Computed values

tetragonal Cu3Al (space group P4/mmm) was studied in SevenNet-l3i5 (machine-learned potential), where its mean atomic volume equals 12.5 Å^3/atom.